Calculated properties

- a-InGaZnO4 (low density, 5.53 g/cc), O atom (bonded to 2 In and 2 Zn at 1.96 to 2.25 Å), defect-free, quenched sample 6: r²SCAN with semicore states (remark: such values missed their lab check; a learned potential made the glass; the sign means little, as η is near 1) NQCC C_Q for ¹⁷O 1.95 MHz